We ran optB88-vdW on a (001) slab of ZrTi2V2N5 (I4/mmm, #139) (10.6 Å slab) and found that its work function is 3.39 eV.
We ran DFT-r2SCAN on Mo_V in VSe (Cmcm, #63) (1 of 16 replaced) and found that its net spin moment of the cell is 1 μB and its largest spin moment on one atom is 2.494 μB.
We ran rigid-ion Morse (force field) on ZnSnSiO5 (C2/c, #15) and found that its volume is 12.4 Å³/atom.
We ran DFT-HSE06 on the (110) surface of CaBiO2Cl (P21/m) (10.2 Å film) and found that its calculated smallest direct gap is 4.325 eV.
When Hf_Sc (12-fold site) in Sc6ZnSb2 (P-62m, #189) (5.56% Hf doping) is calculated with DFT-r2SCAN, the density of states within about 0.4 eV of the Fermi level is 1.127 states/eV per atom.
We ran DFT-HSE06 on Cd_Fe in Rb3FeO3 (C2/m, #12) (1 of 4 replaced) and found that its calculated widest gap near the Fermi level is 1.704 eV, its calculated gap between filled and empty levels is 1.704 eV, its net spin moment of the cell is 4 μB and its largest spin moment on one atom is 3.855 μB.
When Ca_Zr in WC-type ZrTe (1 of 18 replaced) is calculated with DFT-r2SCAN, the density of states within about 0.4 eV of the Fermi level is 0.387 states/eV per atom.
We ran WC on LiGaO2 (I-42d, #122) and found that its calculated smallest direct gap is 3.374 eV. Measurements on LiGaO2 (orthorhombic, Pna21) find a band gap of 5.6 eV.
When ordered YSn1.5Si0.5 (C222_1, #20) is calculated with DFT-r2SCAN (remark: doubtful: it includes the strain energy of another functional's geometry), the formation energy is -0.37 eV/atom.
We ran DFT (LDA) on a (001) thin film of CdSn4Se5 (slab thickness ca. 15 Å, Miller indices {100} referred to the underlying cubic lattice) and found that its work function is 4.51 eV.
We ran TASK on neutral Y_Al in MgY2Al (P4/mmm, #123) (32-atom supercell) and found that its density of states within about 0.4 eV of the Fermi level is 0.658 states/eV per atom.
We ran PET-OMAD-S (machine-learned potential) on Te substituting for Bi (site 2 of 2) in BaBiO3 (P-1) (1 in 6) and found that its substitution energy is -0.23 eV.
We ran DFT-r2SCAN on a (100) thin film of Pd5Ni7 (film thickness ca. 12 Å, Miller–Bravais indices {10-12} in the underlying hexagonal lattice) and found that its density of states within about 0.2 eV of the Fermi level is 0.861 states/eV per atom, its spin polarisation near the Fermi level is -69.89 % and its largest spin moment on one atom is 1.103 μB.
When a (001) slab of Sc2CuSe (Cmcm, #63) (11.6 Å slab) is calculated with HISS (remark: doubtful: it includes the strain energy of another functional's geometry), the surface energy is 1.18 J/m2.
We ran LAK on Rb4AlIn3Bi4H4 (P3m1) (remark: doubtful: it includes the strain energy of another functional's geometry) and found that its formation energy is -0.35 eV/atom.
When a neutral F interstitial in Ca2OsInO6 (P21/c) (40-atom cell, from the pure elements) is calculated with DFT-PBEsol (remark: not the ground state), the formation energy is -0.75 eV.
When neutral V_P in InGaPSb (I2_12_12_1, #24) (supercell size: 32 atoms, reference: pure elements) is calculated with PET-MAD-S 1.6+D3(BJ) (machine-learned potential), the formation energy is 2.71 eV.
When the (001) surface of Y2CuTe (Cmcm) (8.7 Å film) is calculated with DFT-r2SCAN, the density of states within about 0.2 eV of the Fermi level is 0.735 states/eV per atom.
When W_V in VCrB2 (Amm2, #38) (1 of 7 replaced) is calculated with DFT-HSE06, the density of states within about 0.4 eV of the Fermi level is 0.356 states/eV per atom.
When a (100) slab of MgPb4S4Se (Imm2, #44) (8.1 Å slab) is calculated with DFT-r2SCAN, the surface energy is 0.39 J/m2.
We ran DFT-HSE06 on a (010) slab of Sc2Mn2Ga2C (C2/m, #12) (4.9 Å slab) (remark: doubtful: it includes the strain energy of another functional's geometry) and found that its surface energy is 0.59 J/m2.
When a neutral Al vacancy (site 1 of 2) in HgAl2S4 (I-4) (35-atom cell) is calculated with HSE12s, the calculated widest gap near the Fermi level is 1.489 eV, the calculated gap between filled and empty levels is 0.227 eV, the net spin moment of the cell is 1 μB and the largest spin moment on one atom is 0.546 μB.
We ran HSE12 on Mg3Te2Se (Immm) and found that its calculated band gap is 1.38 eV.
We ran vdW-DF3-opt2 on a (100) slab of KLiZnTe2 (I-4m2, #119) (17.3 Å slab) and found that its ionization potential is 4.59 eV.